Computed values

When indium incorporated on the cobalt sublattice (In(Co)) in tetragonal Co2ZrSi2 in I4/mmm (dopant: In, 10%) is calculated with N12, the N(E) within ~0.4 eV of EF is 0.632 states/eV per atom.
We ran r2SCAN+SOC on Y2AgGe2 in P4/mbm and found that its N(E) within ~0.4 eV of EF is 0.405 states/eV per atom.
We ran GGA-PBEsol on Ni2Ge in P63/mmc and found that its N(E) within ~0.4 eV of EF is 0.566 states/eV per atom.
We ran HSE on a neutral tin-on-strontium antisite (Sn(Sr)) in trigonal Sr2Mg6Sn3 in P31m (calculated in a cell of 33 atoms) and found that its N(E) within ~0.4 eV of EF is 0.274 states/eV per atom.
When Pd9CuIn2 in P4/mmm is calculated with GGA-PBEsol, the N(E) within ~0.4 eV of EF is 0.841 states/eV per atom.
We ran r²SCAN on manganese incorporated on the vanadium sublattice (Mn(V)) in tetragonal VRh in P4/mmm (1 of 16 replaced) and found that its N(E) within ~0.4 eV of EF is 0.946 states/eV per atom.
When LaNi3Cu2 in P6/mmm is calculated with HSE12s, the N(E) within ~0.4 eV of EF is 0.347 states/eV per atom.
We ran r²SCAN on tetragonal RuZnSn4 in I4/mcm (remark: doubtful: the k-mesh, or the interpolation on it, may be too coarse) and found that its N(E) within ~0.4 eV of EF is 0.273 states/eV per atom.
When Ti substituting for Zr (next to 4 Hf, 4 Zn and 4 Zr) in HfZr4Zn3 in P4/mmm (1 in 16) is calculated with r²SCAN, the N(E) within ~0.4 eV of EF is 0.761 states/eV per atom.
We ran EV93 on orthorhombic Ca2PdAgP2 in Amm2 and found that its N(E) within ~0.4 eV of EF is 0.283 states/eV per atom.
When gallium incorporated on the aluminum sublattice (Ga(Al)) (14-fold site) in tetragonal PtNi2Al3 in P4/mmm (1 of 12 replaced) is calculated with OFR2, the N(E) within ~0.4 eV of EF is 0.407 states/eV per atom.
When tetragonal CrGeO4 in I4_1md is calculated with GGA-PBEsol, the N(E) within ~0.4 eV of EF is 0.212 states/eV per atom, the degree of spin polarisation around EF is 99.66 %, the arithmetic mean of the Voigt and Reuss shear moduli is 129.4 GPa, the polycrystalline Young's modulus (Hill) is 330.6 GPa, the single-crystal elastic constant C11 is 500.5 GPa and the single-crystal elastic constant C12 is 33.19 GPa.
We ran HSE on neutral interstitial oxygen (O(i)) in monoclinic HfTa5W6 in C2/m (calculated in a cell of 24 atoms) and found that its N(E) within ~0.4 eV of EF is 0.563 states/eV per atom.
When trigonal dimagnesium germanide in P31m is calculated with SCAN, the N(E) within ~0.4 eV of EF is 0.212 states/eV per atom.
When orthorhombic NiCoRuSi2 in Pmma is calculated with mBEEF, the N(E) within ~0.4 eV of EF is 0.439 states/eV per atom.
When mercury incorporated on the indium sublattice (Hg(In)) in hexagonal CoNi2InSb in P-6m2 (1 of 6 replaced) is calculated with HSE (remark: doubtful: the cells may be in different spin or electronic states, so their differences needn't come from the stated change), the N(E) within ~0.4 eV of EF is 0.336 states/eV per atom.
When tellurium incorporated on the selenium sublattice (Te(Se)) (site 3 of 3) in triclinic Nb2W2S5Se3 in P1 (1 of 6 replaced) is calculated with LDA, the N(E) within ~0.4 eV of EF is 0.397 states/eV per atom.
We ran GGA-PBEsol on B substituting for N in Cr3PtN in Pm-3m (1 in 8) and found that its N(E) within ~0.4 eV of EF is 1.226 states/eV per atom, its degree of spin polarisation around EF is -0.34 % and its largest local spin magnetic moment μ_spin is 0.316 μ_B.
When a neutral S vacancy (site 4 of 7) in TaW3S7Te in P1 (24-atom cell) is calculated with r2SCAN+D3(BJ), the N(E) within ~0.4 eV of EF is 0.165 states/eV per atom.
When monoclinic ZrTa7Al4C4 in Cm is calculated with GGA-PBEsol, the N(E) within ~0.4 eV of EF is 0.321 states/eV per atom and the ΔH_mix relative to Ta2AlC (P63/mmc) and Zr2AlC (P63/mmc) is -8.021 meV per atom.
We ran r²SCAN on zinc incorporated on the copper sublattice (Zn(Cu)) in L10 AuCu (1 of 16 replaced) and found that its N(E) within ~0.4 eV of EF is 0.276 states/eV per atom.
We ran OFR2 on a neutral calcium vacancy defect (Vac(Ca)) (next to 9 Ca and 3 Mg) in hexagonal Ca5Mg in P-62m (calculated in a cell of 36 atoms) and found that its N(E) within ~0.4 eV of EF is 1.085 states/eV per atom.
When monoclinic Pd3Se4 in C2/m is calculated with r²SCAN, the N(E) within ~0.4 eV of EF is 0.483 states/eV per atom, the arithmetic mean of the Voigt and Reuss shear moduli is 23.99 GPa, the polycrystalline Young's modulus (Hill) is 65.46 GPa, the Poisson's ratio (Hill) is 0.364, the polycrystalline longitudinal sound velocity is 3.834 km s⁻¹ and the polycrystalline shear wave velocity is 1.772 km s⁻¹.
When antimony incorporated on the cadmium sublattice (Sb(Cd)) (site 2 of 2) in tetragonal CaCd3O4 in P4/mmm (dopant: Sb, 16.7%) is calculated with r²SCAN, the N(E) within ~0.4 eV of EF is 0.113 states/eV per atom.
We ran HISS on trigonal Pt2Ge in P31m (remark: doubtful) and found that its N(E) within ~0.4 eV of EF is 0.141 states/eV per atom.
When hexagonal WMo4N5 in P-6m2 is calculated with r2SCAN+SOC, the N(E) within ~0.4 eV of EF is 0.563 states/eV per atom.
We ran r²SCAN on tetragonal Ba2SrMg in P4/mmm and found that its N(E) within ~0.4 eV of EF is 1.189 states/eV per atom.
We ran r²SCAN on a neutral indium-on-scandium antisite (In(Sc)) in tetragonal Sc2Pt2In in P4/mbm (calculated in a cell of 30 atoms) and found that its N(E) within ~0.4 eV of EF is 0.571 states/eV per atom.
We ran r²SCAN on Nb2MoAl9 in C2/m (remark: doubtful: a reported test of magnetic order or of stability may not show what is said of it) and found that its N(E) within ~0.4 eV of EF is 0.184 states/eV per atom and its largest local spin magnetic moment μ_spin is 0.505 μ_B.
We ran HSE on a neutral tungsten vacancy defect (Vac(W)) (site 1 of 3) in tetragonal TaNbW4Mo2 in P-4m2 (calculated in a cell of 32 atoms) and found that its N(E) within ~0.4 eV of EF is 0.477 states/eV per atom.
We ran v2-sregTM on a neutral H interstitial in In5GaS8 in I-4 (28-atom cell) and found that its N(E) within ~0.4 eV of EF is 0.226 states/eV per atom.
We ran SG4 on L11 PdAg in R-3m and found that its N(E) within ~0.4 eV of EF is 0.515 states/eV per atom.